tantalum silicide (Ta$_{2}$Si) (I4/mcm), substitutional Mo impurity at the Si site, 1/8 substitution by BEEF-vdW => DOS within ~0.4 eV of E$_{F}$ 0.709 states/eV per atom